- the reaction CH4* → CH3* + H* on Ni(111): harmonic transition-state theory on rev-vdW-DF2 (remark: this method missed its lab check on barriers) log10 of the forward rate constant in s⁻¹ (200 °C) 4.1, log10 of the forward rate constant in s⁻¹ (300 °C) 5.3, log10 of the forward rate constant in s⁻¹ (400 °C) 6.1, log10 of the backward rate constant in s⁻¹ (300 °C, per site at unit coverages) 6.1, log10 of the reaction probability per collision from the gas (300 °C) -6.3
- the reaction Ta(CH3CH(CH2)CH3)(CH3)3Cl* + H* → Ta(CH3)3Cl* + CH3CH(CH3)CH3* on Al-terminated Al3Ta(110): harmonic transition-state theory on optB88-vdW//rev-vdW-DF2 (remark: the same calculation in rev-vdW-DF2 missed its lab check on barriers; a lower minimum lies just before the saddle) log10 of the forward rate constant in s⁻¹ (200 °C, per site at unit coverages) 6.0, log10 of the forward rate constant in s⁻¹ (300 °C, per site at unit coverages) 7.3, log10 of the forward rate constant in s⁻¹ (400 °C, per site at unit coverages) 8.1
- dissociation of cyclic CH(SiH3)CHCHCHCH* into (Cp)* + SiH3* on Co/Si-terminated CoSi(100): harmonic transition-state theory on r2SCAN+rVV10//rev-vdW-DF2 (remark: the same calculation in rev-vdW-DF2 missed its lab check on barriers; it probably has a faster way to split; the slab's lower magnetic state isn't used) log10 of the forward rate constant in s⁻¹ (200 °C) 5.1, log10 of the forward rate constant in s⁻¹ (300 °C) 6.5, log10 of the forward rate constant in s⁻¹ (400 °C) 7.4, log10 of the backward rate constant in s⁻¹ (300 °C, per site at unit coverages) 3.1, log10 of the reaction probability per collision from the gas (300 °C) 0.0
- surface reaction SiF3N(CH3)2_ads → N(CH3)2_ads + SiF3_ads on Mo3Si(110), Si termination: harmonic transition-state theory on RPBE//rev-vdW-DF2 (remark: DFT didn't follow the whole path; the reactant is unbound in this method, so this means little) log10 of the forward rate constant in s⁻¹ (200 °C) 5.3, log10 of the forward rate constant in s⁻¹ (300 °C) 6.3, log10 of the forward rate constant in s⁻¹ (400 °C) 7.0
- Al(CH3)Cl2(a) → AlCl2(a) + CH3(a), IrAl(110), Al/Ir termination: harmonic transition-state theory on optB88-vdW//rev-vdW-DF2 (remark: the same calculation in rev-vdW-DF2 missed its lab check on barriers; an earlier saddle may be higher; only an estimate, as no saddle converged) log10 of the forward rate constant in s⁻¹ (200 °C) 10.2, log10 of the forward rate constant in s⁻¹ (300 °C) 10.5, log10 of the forward rate constant in s⁻¹ (400 °C) 10.7, log10 of the backward rate constant in s⁻¹ (300 °C, per site at unit coverages) 8.7, log10 of the reaction probability per collision from the gas (300 °C) 0.0
- dissociation of adsorbed TiHNCl into adsorbed TiNCl and H on the N/Ti-terminated TiN(100) surface: harmonic transition-state theory on RPBE//rev-vdW-DF2 log10 of the forward rate constant in s⁻¹ (200 °C) -3.9, log10 of the forward rate constant in s⁻¹ (300 °C) -0.9, log10 of the forward rate constant in s⁻¹ (400 °C) 1.3, log10 of the backward rate constant in s⁻¹ (300 °C, per site at unit coverages) 8.0
- NiAl(110), Al/Ni-terminated: cyclo[C(CHCH3)CHCHCHCH]* → cyclo[C(CCH3)CHCHCHCH]* + H*: harmonic transition-state theory on RPBE//rev-vdW-DF2 (remark: the reactant is unbound in this method, so this means little) log10 of the forward rate constant in s⁻¹ (200 °C) 2.3, log10 of the forward rate constant in s⁻¹ (300 °C) 4.2, log10 of the forward rate constant in s⁻¹ (400 °C) 5.6
- Al(C2H5)Br* ⟶ Al(C2H5)* + Br* at the Al-terminated (110) facet of γ-phase TiAl: harmonic transition-state theory on RPBE//rev-vdW-DF2 log10 of the forward rate constant in s⁻¹ (200 °C) 11.2, log10 of the forward rate constant in s⁻¹ (300 °C) 11.4, log10 of the forward rate constant in s⁻¹ (400 °C) 11.5, log10 of the backward rate constant in s⁻¹ (300 °C, per site at unit coverages) 11.6
- surface step C2H4* + O* → CH2CH* + OH* on the (211) face of rhodium: harmonic transition-state theory on r2SCAN+rVV10//rev-vdW-DF2 (remark: the same calculation in rev-vdW-DF2 missed its lab check on barriers; the slab's lower magnetic state isn't used) log10 of the forward rate constant in s⁻¹ (200 °C, per site at unit coverages) 1.1, log10 of the forward rate constant in s⁻¹ (300 °C, per site at unit coverages) 3.0, log10 of the forward rate constant in s⁻¹ (400 °C, per site at unit coverages) 4.4, log10 of the backward rate constant in s⁻¹ (300 °C, per site at unit coverages) 1.5
- transformation of surface-bound Mo(NH3)F4 into surface-bound Mo(NH2)(HF)F3 on the Mo/N-terminated (001) facet of β-phase Mo2N: harmonic transition-state theory on RPBE//rev-vdW-DF2 log10 of the forward rate constant in s⁻¹ (200 °C) 0.8, log10 of the forward rate constant in s⁻¹ (300 °C) 2.7, log10 of the forward rate constant in s⁻¹ (400 °C) 4.1, log10 of the backward rate constant in s⁻¹ (300 °C) 9.8
- decomposition of surface-bound CH3C(C)CHC(CH)CH3 to surface-bound CH3C(C)CHC(C)CH3 and hydrogen adatom on Ru(0001): harmonic transition-state theory on optB88-vdW//rev-vdW-DF2 (remark: the same calculation in rev-vdW-DF2 missed its lab check on barriers) log10 of the forward rate constant in s⁻¹ (200 °C) 12.1, log10 of the forward rate constant in s⁻¹ (300 °C) 12.3, log10 of the forward rate constant in s⁻¹ (400 °C) 12.5, log10 of the backward rate constant in s⁻¹ (300 °C, per site at unit coverages) 8.0
- the reaction cyclo[CH(SiH)CHCHCHCH]* → cyclo[CH(Si)CHCHCHCH]* + H* on Si-terminated C49-TiSi2(021) (axes a < c < b): harmonic transition-state theory on optB88-vdW//rev-vdW-DF2 (remark: the same calculation in rev-vdW-DF2 missed its lab check on barriers) log10 of the forward rate constant in s⁻¹ (200 °C) 8.3, log10 of the forward rate constant in s⁻¹ (300 °C) 9.5, log10 of the forward rate constant in s⁻¹ (400 °C) 10.4, log10 of the backward rate constant in s⁻¹ (300 °C, per site at unit coverages) 7.0